Computed values

The (100) surface of LaSb2 (P4/nmm) (13.6 Å film) was studied in DFT (r2SCAN), where its density of states within about 0.2 eV of the Fermi level equals 0.475 states/eV per atom.
Within r²SCAN+SOC, the orthorhombic PdIrGe2 (100) surface (Pmn21, orthorhombic) (7.3 Å film) is found to have a density of states within about 0.2 eV of the Fermi level of 0.480 states/eV per atom.
Within DFT (PBEsol), the hexagonal Cr4GeC2As (11-20) surface (P-6m2, hexagonal) (7.3 Å film) (remark: doubtful) is found to have a density of states within about 0.2 eV of the Fermi level of 0.904 states/eV per atom.
the tetragonal AgAuPdY (100) surface (I-4m2, tetragonal) (4.2 Å film) was studied in DFT (PBEsol) (remark: doubtful), where its density of states within about 0.2 eV of the Fermi level equals 0.472 states/eV per atom.